Relaxed structures from a DFT study of these cases:
- a 2-atom Zn cluster on Al(111)
- a single Zn adatom on Al(111)
- a 3-atom Zn cluster on Al(111)
- a 4-atom Zn cluster on Al(111)
- a 5-atom Zn cluster on Al(111)
- a 6-atom Zn cluster on Al(111)

They can include metastable forms and reference structures, such as a clean host or a free molecule. Learned potentials proposed many of the starting structures, and made any amorphous part.

A slab (Al64Zn5), relaxed in r2SCAN+rVV10 with the first 32 atoms held:
69
Lattice="11.284 0 0 5.642 9.7722 0 0 0 25.4" pbc="T T F"
Al 1.41 0.814 2
Al 4.232 0.814 2
Al 7.052 0.814 2
Al 9.874 0.814 2
Al 2.821 3.257 2
Al 5.642 3.257 2
Al 8.463 3.257 2
Al 11.284 3.257 2
Al 4.232 5.7 2
Al 7.052 5.7 2
Al 9.874 5.7 2
Al 12.694 5.7 2
Al 5.642 8.143 2
Al 8.463 8.143 2
Al 11.284 8.143 2
Al 14.105 8.143 2
Al 2.821 1.629 4.303
Al 5.642 1.629 4.303
Al 8.463 1.629 4.303
Al 11.284 1.629 4.303
Al 4.232 4.072 4.303
Al 7.052 4.072 4.303
Al 9.874 4.072 4.303
Al 12.694 4.072 4.303
Al 5.642 6.515 4.303
Al 8.463 6.515 4.303
Al 11.284 6.515 4.303
Al 14.105 6.515 4.303
Al 7.052 8.958 4.303
Al 9.874 8.958 4.303
Al 12.694 8.958 4.303
Al 15.516 8.958 4.303
Al 12.697 7.308 6.545
Al 11.255 9.749 6.549
Al 14.135 9.749 6.55
Al 1.412 2.433 6.555
Al 4.25 2.458 6.581
Al 7.054 2.489 6.58
Al 9.857 2.457 6.582
Al 2.832 4.884 6.566
Al 5.647 4.89 6.592
Al 8.462 4.889 6.591
Al 11.278 4.883 6.566
Al 4.258 7.325 6.603
Al 7.054 7.344 6.629
Al 9.851 7.325 6.603
Al 5.644 9.75 6.604
Al 8.463 9.75 6.603
Al 7.054 0.782 8.69
Al 11.312 8.029 8.828
Al 14.082 8.027 8.83
Al 1.412 0.832 8.886
Al 4.175 0.901 8.862
Al 9.932 0.9 8.864
Al 2.813 3.283 8.859
Al 11.295 3.282 8.858
Al 12.696 5.646 8.865
Al 4.245 5.686 8.9
Al 7.055 5.736 8.911
Al 9.865 5.686 8.9
Al 5.647 3.307 8.972
Al 8.462 3.307 8.972
Al 5.646 8.154 9.057
Al 8.464 8.154 9.055
Zn 5.778 1.515 10.927
Zn 8.327 1.517 10.927
Zn 10.145 9.066 10.89
Zn 15.246 9.066 10.892
Zn 12.696 8.969 10.962

A slab (Al64Zn5), relaxed in r2SCAN+rVV10 with the first 32 atoms held:
69
Lattice="11.284 0 0 5.642 9.7722 0 0 0 25.4" pbc="T T F"
Al 1.41 0.814 2
Al 4.232 0.814 2
Al 7.052 0.814 2
Al 9.874 0.814 2
Al 2.821 3.257 2
Al 5.642 3.257 2
Al 8.463 3.257 2
Al 11.284 3.257 2
Al 4.232 5.7 2
Al 7.052 5.7 2
Al 9.874 5.7 2
Al 12.694 5.7 2
Al 5.642 8.143 2
Al 8.463 8.143 2
Al 11.284 8.143 2
Al 14.105 8.143 2
Al 2.821 1.629 4.303
Al 5.642 1.629 4.303
Al 8.463 1.629 4.303
Al 11.284 1.629 4.303
Al 4.232 4.072 4.303
Al 7.052 4.072 4.303
Al 9.874 4.072 4.303
Al 12.694 4.072 4.303
Al 5.642 6.515 4.303
Al 8.463 6.515 4.303
Al 11.284 6.515 4.303
Al 14.105 6.515 4.303
Al 7.052 8.958 4.303
Al 9.874 8.958 4.303
Al 12.694 8.958 4.303
Al 15.516 8.958 4.303
Al 11.285 9.732 6.518
Al 11.285 0.012 6.582
Al 1.418 2.439 6.598
Al 9.868 2.438 6.6
Al 4.232 2.492 6.565
Al 7.054 2.49 6.567
Al 2.823 4.89 6.579
Al 5.644 4.89 6.591
Al 8.465 4.888 6.579
Al 11.286 4.884 6.555
Al 7.066 7.335 6.592
Al 9.864 7.328 6.6
Al 12.709 7.328 6.601
Al 15.506 7.335 6.593
Al 8.435 9.751 6.579
Al 14.136 9.752 6.58
Al 4.265 0.809 8.662
Al 7.022 0.809 8.663
Al 2.811 3.302 8.947
Al 11.286 3.275 8.859
Al 4.235 5.725 8.899
Al 7.054 5.724 8.899
Al 9.866 5.679 8.889
Al 12.707 5.678 8.889
Al 11.287 8.035 8.88
Al 5.645 8.155 8.882
Al 1.39 0.831 8.968
Al 9.898 0.831 8.972
Al 5.644 3.31 8.968
Al 8.477 3.303 8.95
Al 8.447 8.136 9.015
Al 14.127 8.135 9.015
Zn 3.09 1.54 10.881
Zn 8.195 1.544 10.884
Zn 9.999 9.086 10.92
Zn 12.577 9.086 10.922
Zn 5.642 1.587 10.98

A slab (Al64Zn5), relaxed in r2SCAN+rVV10 with the first 32 atoms held:
69
Lattice="11.284 0 0 5.642 9.7722 0 0 0 25.4" pbc="T T F"
Al 1.41 0.814 2
Al 4.232 0.814 2
Al 7.052 0.814 2
Al 9.874 0.814 2
Al 2.821 3.257 2
Al 5.642 3.257 2
Al 8.463 3.257 2
Al 11.284 3.257 2
Al 4.232 5.7 2
Al 7.052 5.7 2
Al 9.874 5.7 2
Al 12.694 5.7 2
Al 5.642 8.143 2
Al 8.463 8.143 2
Al 11.284 8.143 2
Al 14.105 8.143 2
Al 2.821 1.629 4.303
Al 5.642 1.629 4.303
Al 8.463 1.629 4.303
Al 11.284 1.629 4.303
Al 4.232 4.072 4.303
Al 7.052 4.072 4.303
Al 9.874 4.072 4.303
Al 12.694 4.072 4.303
Al 5.642 6.515 4.303
Al 8.463 6.515 4.303
Al 11.284 6.515 4.303
Al 14.105 6.515 4.303
Al 7.052 8.958 4.303
Al 9.874 8.958 4.303
Al 12.694 8.958 4.303
Al 15.516 8.958 4.303
Al 2.808 0.009 6.551
Al 8.46 0.004 6.598
Al 7.047 2.438 6.6
Al 9.868 2.449 6.578
Al 1.422 2.458 6.605
Al 4.225 2.469 6.572
Al 5.644 4.888 6.573
Al 8.468 4.897 6.599
Al 11.282 4.891 6.599
Al 14.099 4.886 6.596
Al 7.029 7.325 6.571
Al 9.892 7.309 6.58
Al 12.7 7.33 6.58
Al 15.516 7.34 6.597
Al 5.638 9.759 6.605
Al 11.311 9.77 6.581
Al 4.233 0.835 8.743
Al 8.449 8.133 8.742
Al 1.36 0.849 8.884
Al 9.856 0.824 8.902
Al 5.643 3.279 8.894
Al 8.459 3.264 8.902
Al 11.27 3.276 8.902
Al 4.235 5.704 8.895
Al 7.037 5.693 8.892
Al 12.717 5.694 8.904
Al 11.332 8.119 8.881
Al 14.126 8.135 8.904
Al 7.087 0.832 9.001
Al 2.827 3.298 9.003
Al 9.879 5.669 9.002
Al 5.615 8.126 9.003
Zn 5.486 0.098 10.929
Zn 2.965 1.546 10.932
Zn 9.714 7.428 10.931
Zn 7.207 8.885 10.929
Zn 9.169 9.375 12.333

A slab (Al64Zn5), relaxed in RPBE with the first 32 atoms held:
69
Lattice="11.4993 0 0 5.7497 9.9587 0 0 0 25.8846" pbc="T T F"
Al 1.437 0.83 2.038
Al 4.313 0.83 2.038
Al 7.187 0.83 2.038
Al 10.062 0.83 2.038
Al 2.875 3.319 2.038
Al 5.75 3.319 2.038
Al 8.624 3.319 2.038
Al 11.499 3.319 2.038
Al 4.313 5.809 2.038
Al 7.187 5.809 2.038
Al 10.062 5.809 2.038
Al 12.936 5.809 2.038
Al 5.75 8.298 2.038
Al 8.625 8.298 2.038
Al 11.499 8.298 2.038
Al 14.374 8.298 2.038
Al 2.875 1.66 4.385
Al 5.75 1.66 4.385
Al 8.625 1.66 4.385
Al 11.499 1.66 4.385
Al 4.313 4.15 4.385
Al 7.187 4.15 4.385
Al 10.062 4.15 4.385
Al 12.936 4.15 4.385
Al 5.75 6.639 4.385
Al 8.625 6.639 4.385
Al 11.499 6.639 4.385
Al 14.374 6.639 4.385
Al 7.187 9.129 4.385
Al 10.062 9.129 4.385
Al 12.936 9.129 4.385
Al 15.812 9.129 4.385
Al 1.437 2.474 6.661
Al 4.333 2.502 6.691
Al 7.187 2.541 6.692
Al 10.041 2.502 6.691
Al 2.887 4.974 6.663
Al 5.753 4.981 6.694
Al 8.621 4.981 6.693
Al 11.487 4.974 6.663
Al 4.337 7.469 6.714
Al 7.187 7.487 6.738
Al 10.037 7.469 6.714
Al 12.937 7.452 6.655
Al 5.75 9.934 6.717
Al 8.624 9.934 6.717
Al 11.466 9.937 6.666
Al 14.407 9.936 6.666
Al 7.187 0.801 8.846
Al 1.437 0.845 9.031
Al 4.25 0.916 9.021
Al 10.124 0.916 9.021
Al 2.866 3.343 8.992
Al 11.509 3.343 8.992
Al 4.324 5.796 9.033
Al 7.187 5.849 9.046
Al 10.05 5.796 9.033
Al 12.937 5.753 8.987
Al 11.518 8.179 8.985
Al 14.355 8.179 8.985
Al 5.753 3.382 9.129
Al 8.622 3.383 9.129
Al 5.762 8.302 9.224
Al 8.612 8.302 9.224
Zn 10.288 9.218 11.131
Zn 15.584 9.218 11.131
Zn 5.863 1.591 11.166
Zn 8.509 1.592 11.166
Zn 12.936 9.116 11.196

A slab (Al64Zn5), relaxed in PBEsol with the first 32 atoms held:
69
Lattice="11.3542 0 0 5.6771 9.833 0 0 0 25.558" pbc="T T F"
Al 1.419 0.819 2.012
Al 4.258 0.819 2.012
Al 7.096 0.819 2.012
Al 9.935 0.819 2.012
Al 2.838 3.277 2.012
Al 5.677 3.277 2.012
Al 8.516 3.277 2.012
Al 11.354 3.277 2.012
Al 4.258 5.735 2.012
Al 7.096 5.735 2.012
Al 9.935 5.735 2.012
Al 12.773 5.735 2.012
Al 5.677 8.194 2.012
Al 8.516 8.194 2.012
Al 11.354 8.194 2.012
Al 14.193 8.194 2.012
Al 2.838 1.639 4.33
Al 5.677 1.639 4.33
Al 8.516 1.639 4.33
Al 11.354 1.639 4.33
Al 4.258 4.097 4.33
Al 7.096 4.097 4.33
Al 9.935 4.097 4.33
Al 12.773 4.097 4.33
Al 5.677 6.556 4.33
Al 8.516 6.556 4.33
Al 11.354 6.556 4.33
Al 14.193 6.556 4.33
Al 7.096 9.014 4.33
Al 9.935 9.014 4.33
Al 12.773 9.014 4.33
Al 15.613 9.014 4.33
Al 1.419 2.445 6.589
Al 4.277 2.474 6.611
Al 7.096 2.513 6.609
Al 9.915 2.475 6.611
Al 2.849 4.912 6.592
Al 5.681 4.92 6.622
Al 8.512 4.92 6.621
Al 11.343 4.912 6.593
Al 4.286 7.372 6.635
Al 9.906 7.372 6.635
Al 12.773 7.353 6.57
Al 5.68 9.809 6.64
Al 8.512 9.809 6.64
Al 11.318 9.809 6.577
Al 14.229 9.809 6.577
Al 7.096 7.393 6.666
Al 7.096 0.786 8.709
Al 1.419 0.834 8.938
Al 4.194 0.911 8.899
Al 9.997 0.911 8.899
Al 2.831 3.302 8.897
Al 11.361 3.302 8.897
Al 4.27 5.725 8.941
Al 9.922 5.725 8.94
Al 12.773 5.68 8.896
Al 11.378 8.069 8.858
Al 14.169 8.07 8.858
Al 5.682 3.337 9.026
Al 8.511 3.337 9.026
Al 7.096 5.776 8.953
Al 5.682 8.203 9.124
Al 8.51 8.203 9.124
Zn 10.218 9.128 10.916
Zn 15.328 9.129 10.916
Zn 5.821 1.531 10.95
Zn 8.371 1.532 10.95
Zn 12.773 9.026 10.978

A slab (Al64Zn5), relaxed in RPBE with the first 32 atoms held:
69
Lattice="11.4993 0 0 5.7497 9.9587 0 0 0 25.8846" pbc="T T F"
Al 1.437 0.83 2.038
Al 4.313 0.83 2.038
Al 7.187 0.83 2.038
Al 10.062 0.83 2.038
Al 2.875 3.319 2.038
Al 5.75 3.319 2.038
Al 8.624 3.319 2.038
Al 11.499 3.319 2.038
Al 4.313 5.809 2.038
Al 7.187 5.809 2.038
Al 10.062 5.809 2.038
Al 12.936 5.809 2.038
Al 5.75 8.298 2.038
Al 8.625 8.298 2.038
Al 11.499 8.298 2.038
Al 14.374 8.298 2.038
Al 2.875 1.66 4.385
Al 5.75 1.66 4.385
Al 8.625 1.66 4.385
Al 11.499 1.66 4.385
Al 4.313 4.15 4.385
Al 7.187 4.15 4.385
Al 10.062 4.15 4.385
Al 12.936 4.15 4.385
Al 5.75 6.639 4.385
Al 8.625 6.639 4.385
Al 11.499 6.639 4.385
Al 14.374 6.639 4.385
Al 7.187 9.129 4.385
Al 10.062 9.129 4.385
Al 12.936 9.129 4.385
Al 15.812 9.129 4.385
Al 2.87 0.002 6.679
Al 8.614 0.005 6.693
Al 1.451 2.492 6.711
Al 4.3 2.5 6.688
Al 7.174 2.479 6.694
Al 10.057 2.491 6.671
Al 5.75 4.978 6.672
Al 8.626 4.995 6.695
Al 11.489 4.985 6.693
Al 14.363 4.97 6.689
Al 7.171 7.474 6.688
Al 10.071 7.457 6.713
Al 12.926 7.474 6.676
Al 15.813 7.482 6.689
Al 5.754 9.945 6.711
Al 11.514 9.956 6.713
Al 4.302 0.841 8.944
Al 8.608 8.3 8.943
Al 10.038 0.834 9.024
Al 5.741 3.334 9.029
Al 8.615 3.324 9.018
Al 11.482 3.336 9.024
Al 4.308 5.81 9.012
Al 7.169 5.807 9.03
Al 12.944 5.802 9.021
Al 14.383 8.294 9.021
Al 1.385 0.858 9.052
Al 11.538 8.275 9.053
Al 7.218 0.846 9.153
Al 2.871 3.364 9.156
Al 10.062 5.772 9.154
Al 5.708 8.277 9.158
Zn 5.673 0.135 11.212
Zn 2.988 1.67 11.209
Zn 9.906 7.469 11.21
Zn 7.235 9.022 11.21
Zn 9.33 9.55 12.613

A slab (Al64Zn5), relaxed in PBEsol with the first 32 atoms held:
69
Lattice="11.3542 0 0 5.6771 9.833 0 0 0 25.558" pbc="T T F"
Al 1.419 0.819 2.012
Al 4.258 0.819 2.012
Al 7.096 0.819 2.012
Al 9.935 0.819 2.012
Al 2.838 3.277 2.012
Al 5.677 3.277 2.012
Al 8.516 3.277 2.012
Al 11.354 3.277 2.012
Al 4.258 5.735 2.012
Al 7.096 5.735 2.012
Al 9.935 5.735 2.012
Al 12.773 5.735 2.012
Al 5.677 8.194 2.012
Al 8.516 8.194 2.012
Al 11.354 8.194 2.012
Al 14.193 8.194 2.012
Al 2.838 1.639 4.33
Al 5.677 1.639 4.33
Al 8.516 1.639 4.33
Al 11.354 1.639 4.33
Al 4.258 4.097 4.33
Al 7.096 4.097 4.33
Al 9.935 4.097 4.33
Al 12.773 4.097 4.33
Al 5.677 6.556 4.33
Al 8.516 6.556 4.33
Al 11.354 6.556 4.33
Al 14.193 6.556 4.33
Al 7.096 9.014 4.33
Al 9.935 9.014 4.33
Al 12.773 9.014 4.33
Al 15.613 9.014 4.33
Al 2.825 0.008 6.582
Al 8.509 0.004 6.627
Al 1.429 2.47 6.635
Al 4.249 2.484 6.603
Al 7.087 2.451 6.626
Al 9.928 2.462 6.603
Al 5.679 4.916 6.604
Al 8.518 4.928 6.626
Al 11.347 4.92 6.627
Al 14.183 4.912 6.623
Al 7.069 7.37 6.602
Al 9.952 7.354 6.614
Al 12.774 7.375 6.605
Al 15.611 7.386 6.623
Al 5.672 9.819 6.636
Al 11.381 9.829 6.614
Al 4.253 0.837 8.777
Al 8.497 8.187 8.775
Al 9.913 0.826 8.936
Al 1.36 0.854 8.928
Al 5.671 3.293 8.939
Al 8.507 3.283 8.93
Al 11.337 3.294 8.936
Al 4.257 5.737 8.925
Al 7.079 5.732 8.939
Al 12.786 5.729 8.936
Al 11.402 8.167 8.92
Al 14.206 8.187 8.936
Al 7.13 0.837 9.049
Al 2.837 3.32 9.054
Al 9.937 5.7 9.05
Al 5.641 8.174 9.055
Zn 5.516 0.101 10.96
Zn 2.979 1.557 10.963
Zn 9.766 7.47 10.959
Zn 7.242 8.935 10.962
Zn 9.221 9.431 12.357

A slab (Al64Zn6), relaxed in r2SCAN+rVV10 with the first 32 atoms held:
70
Lattice="11.284 0 0 5.642 9.7722 0 0 0 25.4" pbc="T T F"
Al 1.41 0.814 2
Al 4.232 0.814 2
Al 7.052 0.814 2
Al 9.874 0.814 2
Al 2.821 3.257 2
Al 5.642 3.257 2
Al 8.463 3.257 2
Al 11.284 3.257 2
Al 4.232 5.7 2
Al 7.052 5.7 2
Al 9.874 5.7 2
Al 12.694 5.7 2
Al 5.642 8.143 2
Al 8.463 8.143 2
Al 11.284 8.143 2
Al 14.105 8.143 2
Al 2.821 1.629 4.303
Al 5.642 1.629 4.303
Al 8.463 1.629 4.303
Al 11.284 1.629 4.303
Al 4.232 4.072 4.303
Al 7.052 4.072 4.303
Al 9.874 4.072 4.303
Al 12.694 4.072 4.303
Al 5.642 6.515 4.303
Al 8.463 6.515 4.303
Al 11.284 6.515 4.303
Al 14.105 6.515 4.303
Al 7.052 8.958 4.303
Al 9.874 8.958 4.303
Al 12.694 8.958 4.303
Al 15.516 8.958 4.303
Al 1.411 2.433 6.558
Al 4.229 2.444 6.552
Al 9.876 2.445 6.551
Al 7.053 2.486 6.557
Al 2.831 4.893 6.559
Al 5.661 4.908 6.605
Al 8.447 4.908 6.605
Al 11.274 4.892 6.558
Al 4.259 7.335 6.605
Al 9.847 7.335 6.604
Al 12.694 7.328 6.551
Al 5.653 9.748 6.605
Al 8.455 9.747 6.603
Al 11.248 9.752 6.558
Al 14.142 9.752 6.556
Al 7.054 7.33 6.667
Al 7.057 0.817 8.719
Al 4.16 0.889 8.849
Al 9.949 0.889 8.849
Al 2.786 3.28 8.847
Al 5.544 3.286 8.848
Al 8.565 3.286 8.849
Al 11.322 3.279 8.847
Al 12.697 5.659 8.847
Al 11.313 8.045 8.848
Al 14.081 8.045 8.848
Al 1.412 0.82 8.879
Al 4.231 5.7 8.878
Al 9.879 5.699 8.879
Al 7.056 5.701 9.087
Al 5.645 8.146 9.087
Al 8.467 8.146 9.08
Zn 7.054 3.75 10.894
Zn 10.157 9.121 10.892
Zn 15.238 9.121 10.894
Zn 5.718 1.588 10.964
Zn 8.39 1.587 10.964
Zn 12.697 9.044 10.963

A slab (Al64Zn6), relaxed in r2SCAN+rVV10 with the first 32 atoms held:
70
Lattice="11.284 0 0 5.642 9.7722 0 0 0 25.4" pbc="T T F"
Al 1.41 0.814 2
Al 4.232 0.814 2
Al 7.052 0.814 2
Al 9.874 0.814 2
Al 2.821 3.257 2
Al 5.642 3.257 2
Al 8.463 3.257 2
Al 11.284 3.257 2
Al 4.232 5.7 2
Al 7.052 5.7 2
Al 9.874 5.7 2
Al 12.694 5.7 2
Al 5.642 8.143 2
Al 8.463 8.143 2
Al 11.284 8.143 2
Al 14.105 8.143 2
Al 2.821 1.629 4.303
Al 5.642 1.629 4.303
Al 8.463 1.629 4.303
Al 11.284 1.629 4.303
Al 4.232 4.072 4.303
Al 7.052 4.072 4.303
Al 9.874 4.072 4.303
Al 12.694 4.072 4.303
Al 5.642 6.515 4.303
Al 8.463 6.515 4.303
Al 11.284 6.515 4.303
Al 14.105 6.515 4.303
Al 7.052 8.958 4.303
Al 9.874 8.958 4.303
Al 12.694 8.958 4.303
Al 15.516 8.958 4.303
Al 2.832 0.005 6.554
Al 11.276 0.005 6.555
Al 1.411 2.444 6.562
Al 4.233 2.434 6.554
Al 7.053 2.43 6.618
Al 9.873 2.434 6.555
Al 5.614 4.87 6.556
Al 8.492 4.871 6.558
Al 11.293 4.893 6.554
Al 14.097 4.893 6.554
Al 9.887 7.337 6.618
Al 12.694 7.35 6.635
Al 15.504 7.337 6.618
Al 7.054 7.363 6.558
Al 11.301 9.762 6.635
Al 14.087 9.762 6.636
Al 7.054 5.701 8.728
Al 1.41 0.853 8.839
Al 2.791 3.24 8.836
Al 11.317 3.238 8.839
Al 4.207 0.833 8.869
Al 9.897 0.828 8.866
Al 5.552 3.239 8.855
Al 8.557 3.238 8.856
Al 4.17 5.632 8.855
Al 9.941 5.63 8.857
Al 12.698 5.67 8.869
Al 5.672 8.235 8.857
Al 8.435 8.238 8.857
Al 7.053 0.819 9.097
Al 11.282 8.142 9.091
Al 14.109 8.141 9.097
Zn 7.054 2.757 10.92
Zn 4.504 7.173 10.92
Zn 9.604 7.173 10.917
Zn 5.715 4.928 10.997
Zn 8.396 4.928 10.995
Zn 7.055 7.25 10.995

A slab (Al64Zn6), relaxed in r2SCAN+rVV10 with the first 32 atoms held:
70
Lattice="11.284 0 0 5.642 9.7722 0 0 0 25.4" pbc="T T F"
Al 1.41 0.814 2
Al 4.232 0.814 2
Al 7.052 0.814 2
Al 9.874 0.814 2
Al 2.821 3.257 2
Al 5.642 3.257 2
Al 8.463 3.257 2
Al 11.284 3.257 2
Al 4.232 5.7 2
Al 7.052 5.7 2
Al 9.874 5.7 2
Al 12.694 5.7 2
Al 5.642 8.143 2
Al 8.463 8.143 2
Al 11.284 8.143 2
Al 14.105 8.143 2
Al 2.821 1.629 4.303
Al 5.642 1.629 4.303
Al 8.463 1.629 4.303
Al 11.284 1.629 4.303
Al 4.232 4.072 4.303
Al 7.052 4.072 4.303
Al 9.874 4.072 4.303
Al 12.694 4.072 4.303
Al 5.642 6.515 4.303
Al 8.463 6.515 4.303
Al 11.284 6.515 4.303
Al 14.105 6.515 4.303
Al 7.052 8.958 4.303
Al 9.874 8.958 4.303
Al 12.694 8.958 4.303
Al 15.516 8.958 4.303
Al 8.453 4.864 6.545
Al 7.021 7.352 6.515
Al 9.89 7.355 6.548
Al 2.832 0.043 6.572
Al 5.62 0.01 6.615
Al 8.458 0.007 6.56
Al 11.284 0.005 6.583
Al 1.411 2.443 6.571
Al 4.26 2.431 6.637
Al 7.035 2.464 6.613
Al 9.886 2.454 6.598
Al 2.823 4.889 6.57
Al 5.614 4.86 6.571
Al 11.304 4.879 6.609
Al 12.693 7.318 6.601
Al 15.516 7.334 6.583
Al 6.975 5.746 8.7
Al 8.383 8.198 8.705
Al 9.796 5.75 8.77
Al 1.406 0.848 8.874
Al 7.054 0.819 8.886
Al 9.878 0.808 8.885
Al 2.867 3.236 8.907
Al 8.484 3.192 8.918
Al 11.338 3.24 8.938
Al 4.208 5.694 8.873
Al 12.744 5.67 8.94
Al 11.355 8.162 8.925
Al 14.119 8.151 8.886
Al 5.577 8.186 8.985
Al 4.233 0.793 9.097
Al 5.666 3.272 9.099
Zn 9.951 4.144 10.92
Zn 7.366 4.534 10.924
Zn 11.261 6.4 10.924
Zn 7.136 7.278 10.853
Zn 9.634 8.436 10.927
Zn 9.018 6.185 11.994

A slab (Al64Zn6), relaxed in r2SCAN+rVV10 with the first 32 atoms held:
70
Lattice="11.284 0 0 5.642 9.7722 0 0 0 25.4" pbc="T T F"
Al 1.41 0.814 2
Al 4.232 0.814 2
Al 7.052 0.814 2
Al 9.874 0.814 2
Al 2.821 3.257 2
Al 5.642 3.257 2
Al 8.463 3.257 2
Al 11.284 3.257 2
Al 4.232 5.7 2
Al 7.052 5.7 2
Al 9.874 5.7 2
Al 12.694 5.7 2
Al 5.642 8.143 2
Al 8.463 8.143 2
Al 11.284 8.143 2
Al 14.105 8.143 2
Al 2.821 1.629 4.303
Al 5.642 1.629 4.303
Al 8.463 1.629 4.303
Al 11.284 1.629 4.303
Al 4.232 4.072 4.303
Al 7.052 4.072 4.303
Al 9.874 4.072 4.303
Al 12.694 4.072 4.303
Al 5.642 6.515 4.303
Al 8.463 6.515 4.303
Al 11.284 6.515 4.303
Al 14.105 6.515 4.303
Al 7.052 8.958 4.303
Al 9.874 8.958 4.303
Al 12.694 8.958 4.303
Al 15.516 8.958 4.303
Al 5.625 4.877 6.528
Al 0.003 0.001 6.577
Al 5.662 0.007 6.605
Al 1.412 2.444 6.591
Al 4.194 2.429 6.565
Al 7.078 2.425 6.598
Al 9.876 2.445 6.577
Al 8.487 4.888 6.595
Al 11.278 4.896 6.581
Al 14.074 4.862 6.565
Al 7.066 7.35 6.595
Al 9.876 7.331 6.606
Al 12.711 7.343 6.605
Al 15.512 7.361 6.598
Al 8.469 9.762 6.581
Al 14.097 9.768 6.646
Al 5.579 3.203 8.722
Al 4.152 5.674 8.722
Al 6.973 5.655 8.785
Al 1.418 0.834 8.883
Al 4.219 0.798 8.873
Al 9.897 0.828 8.897
Al 8.522 3.254 8.915
Al 11.304 3.254 8.883
Al 9.938 5.733 8.95
Al 12.674 5.699 8.873
Al 5.668 8.197 8.915
Al 8.524 8.183 8.95
Al 11.342 8.177 8.92
Al 2.774 3.23 9.006
Al 7.071 0.85 9.11
Al 14.144 8.142 9.11
Zn 6.831 2.98 10.943
Zn 4.342 4.136 10.874
Zn 8.476 5.001 10.94
Zn 4.584 6.87 10.942
Zn 7.157 7.285 10.94
Zn 6.235 5.23 12.026

A slab (Al64Zn6), relaxed in RPBE with the first 32 atoms held:
70
Lattice="11.4993 0 0 5.7497 9.9587 0 0 0 25.8846" pbc="T T F"
Al 1.437 0.83 2.038
Al 4.313 0.83 2.038
Al 7.187 0.83 2.038
Al 10.062 0.83 2.038
Al 2.875 3.319 2.038
Al 5.75 3.319 2.038
Al 8.624 3.319 2.038
Al 11.499 3.319 2.038
Al 4.313 5.809 2.038
Al 7.187 5.809 2.038
Al 10.062 5.809 2.038
Al 12.936 5.809 2.038
Al 5.75 8.298 2.038
Al 8.625 8.298 2.038
Al 11.499 8.298 2.038
Al 14.374 8.298 2.038
Al 2.875 1.66 4.385
Al 5.75 1.66 4.385
Al 8.625 1.66 4.385
Al 11.499 1.66 4.385
Al 4.313 4.15 4.385
Al 7.187 4.15 4.385
Al 10.062 4.15 4.385
Al 12.936 4.15 4.385
Al 5.75 6.639 4.385
Al 8.625 6.639 4.385
Al 11.499 6.639 4.385
Al 14.374 6.639 4.385
Al 7.187 9.129 4.385
Al 10.062 9.129 4.385
Al 12.936 9.129 4.385
Al 15.812 9.129 4.385
Al 1.437 2.474 6.656
Al 4.314 2.489 6.656
Al 7.187 2.539 6.666
Al 10.06 2.489 6.656
Al 2.889 4.988 6.655
Al 5.769 5.004 6.711
Al 8.604 5.004 6.711
Al 11.485 4.987 6.656
Al 4.343 7.474 6.711
Al 10.031 7.474 6.711
Al 12.937 7.471 6.656
Al 5.761 9.929 6.712
Al 8.613 9.93 6.711
Al 11.456 9.934 6.666
Al 14.417 9.934 6.666
Al 7.187 7.469 6.774
Al 7.187 0.83 8.858
Al 1.437 0.83 9.015
Al 4.228 0.899 8.994
Al 10.145 0.899 8.994
Al 2.838 3.341 8.971
Al 11.536 3.341 8.971
Al 5.648 3.358 8.994
Al 8.726 3.358 8.994
Al 4.312 5.809 9.015
Al 10.062 5.809 9.015
Al 12.936 5.767 8.971
Al 11.517 8.192 8.994
Al 14.357 8.192 8.994
Al 7.187 5.823 9.236
Al 5.762 8.292 9.236
Al 8.613 8.292 9.235
Zn 7.187 3.885 11.12
Zn 10.292 9.262 11.12
Zn 15.582 9.261 11.12
Zn 5.792 1.636 11.181
Zn 8.581 1.635 11.181
Zn 12.937 9.178 11.181

A slab (Al64Zn6), relaxed in PBEsol with the first 32 atoms held:
70
Lattice="11.3542 0 0 5.6771 9.833 0 0 0 25.558" pbc="T T F"
Al 1.419 0.819 2.012
Al 4.258 0.819 2.012
Al 7.096 0.819 2.012
Al 9.935 0.819 2.012
Al 2.838 3.277 2.012
Al 5.677 3.277 2.012
Al 8.516 3.277 2.012
Al 11.354 3.277 2.012
Al 4.258 5.735 2.012
Al 7.096 5.735 2.012
Al 9.935 5.735 2.012
Al 12.773 5.735 2.012
Al 5.677 8.194 2.012
Al 8.516 8.194 2.012
Al 11.354 8.194 2.012
Al 14.193 8.194 2.012
Al 2.838 1.639 4.33
Al 5.677 1.639 4.33
Al 8.516 1.639 4.33
Al 11.354 1.639 4.33
Al 4.258 4.097 4.33
Al 7.096 4.097 4.33
Al 9.935 4.097 4.33
Al 12.773 4.097 4.33
Al 5.677 6.556 4.33
Al 8.516 6.556 4.33
Al 11.354 6.556 4.33
Al 14.193 6.556 4.33
Al 7.096 9.014 4.33
Al 9.935 9.014 4.33
Al 12.773 9.014 4.33
Al 15.613 9.014 4.33
Al 1.419 2.444 6.584
Al 4.255 2.46 6.574
Al 7.096 2.509 6.58
Al 9.937 2.46 6.574
Al 2.851 4.924 6.584
Al 5.696 4.943 6.635
Al 8.497 4.943 6.635
Al 11.341 4.924 6.584
Al 4.29 7.378 6.635
Al 9.903 7.378 6.635
Al 12.773 7.372 6.574
Al 5.69 9.804 6.635
Al 8.502 9.804 6.635
Al 11.31 9.808 6.58
Al 14.236 9.808 6.58
Al 7.096 7.375 6.708
Al 7.096 0.819 8.728
Al 1.419 0.818 8.924
Al 4.175 0.894 8.875
Al 10.017 0.894 8.875
Al 2.802 3.299 8.878
Al 5.571 3.311 8.875
Al 8.621 3.311 8.875
Al 11.39 3.299 8.878
Al 4.259 5.737 8.924
Al 9.933 5.737 8.924
Al 12.773 5.694 8.878
Al 11.378 8.085 8.875
Al 14.169 8.085 8.875
Al 7.096 5.74 9.143
Al 5.68 8.192 9.143
Al 8.512 8.192 9.143
Zn 7.096 3.762 10.912
Zn 10.225 9.181 10.912
Zn 15.322 9.181 10.912
Zn 5.755 1.593 10.97
Zn 8.437 1.593 10.97
Zn 12.773 9.104 10.97
